First-principles data

compound	symmetry	case	functional	remark	result
PtPdNi2Si4	Pm	-	DFT (LDA)	-	DOS near EF (about ±0.4 eV) 0.314 states/eV per atom
SnGe5C2	Pmm2	-	GFN1-xTB (tight binding)	-	DOS near EF (about ±0.4 eV) 0.251 states/eV per atom
Pt5PdCu6	P2/m	Al substituting for Pt (next to 8 Cu and 4 Pt), 1 in 10	DFT-PBEsol	-	DOS near EF (about ±0.4 eV) 0.767 states/eV per atom
La6CN2O3	C2/m	neutral La vacancy (next to 3 N and 3 O), 36-atom cell	WC	-	DOS near EF (about ±0.4 eV) 0.204 states/eV per atom
A15 Mo₃Al	-	-	optB88-vdW	-	DOS near EF (about ±0.4 eV) 0.452 states/eV per atom
Cu₈In₃Sn	P3m1, trigonal	neutral vacancy on the In sublattice (V_{In}) (next to 12 Cu, 1 In and 3 Sn), 36-atom simulation cell	DFT (r2SCAN)	-	DOS near EF (about ±0.4 eV) 0.269 states/eV per atom
D019 WIr₃	-	Fe replacing W (Fe_{W}), 1/6 substitution	hybrid DFT (HSE06)	-	DOS near EF (about ±0.4 eV) 0.350 states/eV per atom; DOS spin polarization near EF -2.81 %; total magnetic moment per cell 4.901 μ_B; maximum local spin moment 3.780 μ_B
Mg₃Y₃RhCuZn	P3, trigonal	-	MGGAC	-	DOS near EF (about ±0.4 eV) 0.730 states/eV per atom
Ti₃AuC	Pm3̄m, cubic	O replacing C (O_{C}), 1/8 substitution	DFT-PBEsol	-	DOS near EF (about ±0.4 eV) 0.729 states/eV per atom
Nb₈RuAl₃C₄	Imm2, orthorhombic	Ta replacing Nb (Ta_{Nb}) (site 3 of 4), dopant: Ta, 6.25%	rev-vdW-DF2	-	DOS near EF (about ±0.4 eV) 0.422 states/eV per atom
TiCu2Al	Fm-3m	Ge substituting for Ti, 1 in 8	DFT-PBEsol	-	DOS near EF (about ±0.4 eV) 0.382 states/eV per atom
BaCaMg	I4mm, tetragonal	Ag replacing Mg (Ag_{Mg}), 1/9 substitution	DFT-PBEsol	-	DOS near EF (about ±0.4 eV) 1.074 states/eV per atom
ScZr₄Ni₅Sn₅	R3m, rhombohedral	neutral vacancy on the Sn sublattice (V_{Sn}) (site 3 of 5), 45-atom simulation cell	DFT-PBEsol	doubtful: the average over energy may be far from the value at the Fermi level itself, and can even change the other way	DOS near EF (about ±0.4 eV) 0.469 states/eV per atom
Sn2Te3	R-3m	-	HISS	-	DOS near EF (about ±0.4 eV) 0.367 states/eV per atom
Co₄Al₃Ge	Pmmm, orthorhombic	-	DFT-PBEsol	-	DOS near EF (about ±0.4 eV) 0.531 states/eV per atom; DOS spin polarization near EF 24.86 %; maximum local spin moment 0.446 μ_B
La₂Ir₄CuP₃	P4̄m2, tetragonal	Lu replacing La (Lu_{La}), 1/6 substitution	hybrid DFT (HSE06)	-	DOS near EF (about ±0.4 eV) 0.238 states/eV per atom